With DFT-r2SCAN, we obtain for rhombohedral Sr₂Au₆GaSi (space group R3̄m) an unsigned quadrupole coupling constant (QCC) of Au of 271 MHz and a highest pure quadrupole resonance frequency of gold of 138 MHz.
With DFT-r2SCAN, we obtain for tetragonal Nb₃Mo₂Au (space group P4/mmm) an unsigned quadrupole coupling constant (QCC) of Au of 192 MHz and a highest pure quadrupole resonance frequency of gold of 95.9 MHz.
Calculations on orthorhombic La₂Rh₃Ir₂B₄ (space group Fmmm) with DFT-r2SCAN yield an unsigned quadrupole coupling constant (QCC) of Ir of 366 MHz and a highest pure quadrupole resonance frequency of iridium of 184 MHz.
Calculations on tetragonal Sr₅PdAu₂ (space group I4/mcm) with DFT-r2SCAN yield an unsigned quadrupole coupling constant (QCC) of Au of 172 MHz and a highest pure quadrupole resonance frequency of gold of 87.4 MHz.